Compound & Symmetry & Theory & Volume [Å³/atom] \\
\hline
Ta$_8$CuAu$_3$ & P4/mmm & r2SCAN & 17.4 \\
Mg$_{14}$FeCrO$_{16}$ & Pmmm & r2SCAN+U & 9.5 \\